bcc In was studied in PBE, where its unit-cell edge length a equals 3.816 Å, its mass per unit volume equals 6.863 g cm⁻³, its average nearest-neighbor distance ⟨dNN⟩ equals 3.305 Å and its average distance from In to its 8 nearest neighbors equals 3.305 Å. Measurements on In (face-centred tetragonal, I4/mmm) find a density of 7.3 g/cm³ (293 K).
Within PBE, the 1H-CaAlSi(112̄0) surface (space group P6̄m2) (8.4 Å slab) is found to have an average nearest-neighbor distance ⟨dNN⟩ of 2.687 Å, a slab thickness between the outermost nuclei of 6.765 Å and a shortest interatomic distance of 2.419 Å.
Within MACE-MPA-0 (machine-learned potential), ordered Hf₀.₅Ti₀.₅Ge₀.₅Si₁.₅ (space group C2) is found to have a lowest Γ-point phonon frequency excluding acoustic modes (imaginary reported as negative) of 109.2 cm^-1.
Within PBE0@PBE, a two-dimensional crystal of ordered Sn₀.₅Ge₀.₅S₂ (space group P2/m) (2-layer-thick film) is found to have a calculated smallest valence-to-conduction band gap at the same k-point of 2.572 eV.
Within r²SCAN, Cs₂Ag₂TiTe₄ (space group P4₂/mcm) is found to have an E_form of -0.89 eV per atom.
Within MACE-MPA-0 (machine-learned potential), the SiGe₂N₄(010) surface (space group P2₁/m) (6.0 Å slab) is found to have a surface formation energy of 1.92 J/m².
The (010) surface of MgCd3O4 (space group Amm2) (8.7 Å film) was studied in PBE (remark: doubtful: it includes the strain energy of another functional's geometry), where its surface formation energy equals 1.83 J/m².
Within PBE, the (010) surface of PtSi2C2Sn (space group Imm2) (6.5 Å film) is found to have an average nearest-neighbor distance ⟨dNN⟩ of 1.974 Å, a slab thickness between the outermost nuclei of 5.680 Å and a shortest interatomic distance of 1.772 Å.
Cs₂MnF₆ (space group Fm3̄m) was studied in revPBE, where its net magnetization equals 0.33 Bohr magnetons per atom.
Within PBE+D3(BJ), a substitutional scandium impurity at the niobium site in NbMoS₄ (space group P6̄m2) (sublattice concentration 1/4) is found to have a DOS near EF (about ±0.4 eV) of 0.273 states/eV per atom.
A sheet of BiVP2Br2 (space group Pm) (2 layers) was studied in PBE+D3(BJ) (remark: doubtful), where its work function Φ equals 5.43 eV.
A neutral selenium vacancy in KFeSe₂ (space group C2/c) (supercell size: 32 atoms) was studied in PBEsol, where its M_tot per cell equals 0.000 Bohr magnetons and its highest spin moment of any atom equals 2.747 Bohr magnetons.